Calculated properties

According to r²SCAN, an In atom (bonded to 6 O; 3.41 Å from the defect) at interstitial H (charge +1; as a hydroxyl; nearest metals Ga at 2.3 Å, Zn at 2.5 Å, In at 2.5 Å, Ga at 2.6 Å and Zn at 2.9 Å) in a-In–Ga–Zn–O with cation ratio In:Ga:Zn = 2:1:2 (remark: not checked against measurements; a learned potential made the glass; without the cell's charged background, about 0.2 eV higher per unit of positive charge; with the core hole its sign may differ) has a ΔE_B(In 1s, initial state) with respect to the pristine-film In average of 0.10 eV and an initial-state indium 1s core-electron binding energy minus that of the same atom without the defect of 0.06 eV.
At the r²SCAN level, an In atom (neighbours O at 2.06, 2.12, 2.15, 2.29, 2.31 and 2.45 Å; nearest metal Zn at 2.93 Å; 3.43 Å from the defect) at interstitial H (charge +1; as a hydroxyl; nearest metals Zn at 2.5 Å, Ga at 2.6 Å, In at 2.6 Å, Zn at 2.9 Å and In at 3.1 Å) in amorphous InGaZnO4 (cooled at 270 K/ps) (remark: not checked against measurements; a learned potential made the glass; without the cell's charged background, about 0.2 eV higher per unit of positive charge; with the core hole its sign may differ) shows a ΔE_B(In 1s, initial state) with respect to the pristine-film In average of -0.04 eV and an initial-state indium 1s core-electron binding energy minus that of the same atom without the defect of 0.25 eV.
According to r²SCAN, an In atom (with a share of the trapped electrons; neighbours O at 2.11, 2.20, 2.27 and 2.41 Å; nearest metal In at 2.93 Å; 3.32 Å from the defect) at interstitial H (charge -1; as a hydroxyl; nearest metals Ga at 2.5 Å, In at 2.6 Å, Ga at 2.8 Å, In at 3.2 Å and In at 3.3 Å) in amorphous In-Ga-O with In:Ga = 1:1 (remark: not checked against measurements; a learned potential made the glass; metals trap two of the electrons, and in HSE06 such forms are almost never as stable as charge +1; without the cell's charged background, about 0.2 eV higher per unit of positive charge; with the core hole its sign may differ) has a ΔE_B(In 1s, initial state) with respect to the pristine-film In average of 0.31 eV and an initial-state indium 1s core-electron binding energy minus that of the same atom without the defect of 0.40 eV.
According to r²SCAN, an In atom (bonded to 5 O; 2.76 Å from the defect) at interstitial H (charge +1; as a hydroxyl; nearest metals In at 2.4 Å, In at 2.8 Å, In at 2.8 Å, In at 2.9 Å and Ga at 3.0 Å) in a-In–Ga–Zn–O with cation ratio In:Ga:Zn = 4:1:1 (remark: not checked against measurements; a learned potential made the glass; without the cell's charged background, about 0.2 eV higher per unit of positive charge; with the core hole its sign may differ) has a ΔE_B(In 1s, initial state) with respect to the pristine-film In average of 0.24 eV and an initial-state indium 1s core-electron binding energy minus that of the same atom without the defect of -0.02 eV.
According to r²SCAN, an In atom (bonded to 6 O; to 5 O without the defect; 3.80 Å from the defect) at an O vacancy holding one H (charge +1; as H on metal; the missing O was bonded to 4 In; nearest metals In at 2.1 Å, In at 2.2 Å, In at 2.3 Å, In at 2.6 Å and In at 3.5 Å) in a-In–Ga–Zn–O with cation ratio In:Ga:Zn = 10:1:1 (remark: not checked against measurements; a learned potential made the glass; without the cell's charged background, about 0.2 eV higher per unit of positive charge; with the core hole its sign may differ) has a ΔE_B(In 1s, initial state) with respect to the pristine-film In average of -0.05 eV and an initial-state indium 1s core-electron binding energy minus that of the same atom without the defect of -0.35 eV.
At the r²SCAN level, an In atom (bonded to 5 O; 2.84 Å from the defect) at an O vacancy holding one H (charge +1; as H on metal; the missing O was bonded to 3 In; nearest metals In at 2.0 Å, In at 2.1 Å, In at 2.8 Å, In at 3.3 Å and In at 3.7 Å) in amorphous In-Zn-O with In:Zn = 2:1 (remark: not checked against measurements; a learned potential made the glass; without the cell's charged background, about 0.2 eV higher per unit of positive charge; with the core hole its sign may differ) shows a ΔE_B(In 1s, initial state) with respect to the pristine-film In average of 0.13 eV and an initial-state indium 1s core-electron binding energy minus that of the same atom without the defect of 0.27 eV.
According to r²SCAN, an In atom (bonded to 5 O; 3.14 Å from the defect) at interstitial H (charge -1; as H on metal; nearest metals In at 1.7 Å, In at 2.4 Å, In at 3.1 Å, Zn at 3.3 Å and Zn at 3.6 Å) in a-In–Ga–Zn–O with cation ratio In:Ga:Zn = 4:2:3 (remark: not checked against measurements; a learned potential made the glass; usually not the lowest form at this charge; without the cell's charged background, about 0.2 eV higher per unit of positive charge; with the core hole its sign may differ) has a ΔE_B(In 1s, initial state) with respect to the pristine-film In average of 0.58 eV and an initial-state indium 1s core-electron binding energy minus that of the same atom without the defect of 0.10 eV.
According to r²SCAN, an In atom (bonded to 5 O; 3.95 Å from the defect) at an O vacancy holding one H (charge +1; as H on metal; the missing O was bonded to 3 In and 1 Zn; nearest metals Zn at 1.6 Å, In at 2.1 Å, In at 2.6 Å, Zn at 3.0 Å and In at 3.0 Å) in amorphous In-Ga-Zn oxide (In:Ga:Zn = 5:1:3) (remark: not checked against measurements; a learned potential made the glass; without the cell's charged background, about 0.2 eV higher per unit of positive charge; with the core hole its sign may differ) has a ΔE_B(In 1s, initial state) with respect to the pristine-film In average of -0.22 eV and an initial-state indium 1s core-electron binding energy minus that of the same atom without the defect of 0.02 eV.